Calculated properties

Ba3LaAu4 (P4/mmm), neutral Au-on-La antisite, 32-atom cell, from the pure elements / r2SCAN+SOC (remark: doubtful) / E_form 1.77 eV
HfRhAs (Pnma, No. 62), V_As[0] defect, calculated in a cell of 24 atoms / r²SCAN / avg. 1NN radial relaxation around the defect (+ outward, − inward) -0.148 Å / maximum change in position of a host atom 0.258 Å
ZrCo2Al (Fm-3m) / GGA-PBEsol / density of states within about 0.2 eV of the Fermi energy 0.482 states/eV per atom / mean carrier speed at the Fermi energy 3.313 10⁵ m/s / spin polarisation of the electronic states near the Fermi level 59.08 % / largest atomic spin magnetic moment 0.574 μB
InNbO3 (R-3, No. 148), free-standing 2D crystal, thickness of 2 layers / rVV10 / conduction band minimum below the vacuum level 3.38 eV
La2Au3Al4Si2 (Cmmm, No. 65), B_i[0] defect, calculated in a cell of 33 atoms / OFR2 / density of states within about 0.4 eV of the Fermi energy 0.330 states/eV per atom
Sr5AgO6 (C2/m), (010) surface, 5.3 Å film / r²SCAN / work function 1.97 eV
CdHg2Zn2Se5(100) surface (I-4m2, No. 119), film thickness 6.3 Å / HISS / ionization potential (IP) 6.18 eV
TlCrVI6(11-20) surface (P312, No. 149), film thickness 3.5 Å / HSE (remark: doubtful: a label or description may not fit the structure that was computed) / computed E_gap 2.55 eV